C49 HfSi2 (Cmcm, no. 63), V_Hf× center, 30-atom simulation cell, Hf-rich chemical potentials | DFT-PBEsol | defect formation enthalpy ΔH_f: 3.2 eV
Ge2 Sb1 Sc1 Te5 (P3m1, no. 156), V_Ge× center (site 2 of 2), 36 atoms per supercell, pure elements as reference | MACE-MPA-0 (machine-learned potential) (remark: doubtful: it includes the strain energy of another functional's geometry) | defect formation enthalpy ΔH_f: -0.3 eV
Al4 Ga1 In1 N6 (P3m1, no. 156), V_N× center (site 1 of 6), 36 atoms per supercell, pure elements as reference | PET-OMat-S (machine-learned potential) | defect formation enthalpy ΔH_f: 0.5 eV
C1 Hf1 N1 Zr1 (R3m, no. 160), V_N× center, 28 atoms per supercell, pure elements as reference | DFT-PBEsol | defect formation enthalpy ΔH_f: 3.3 eV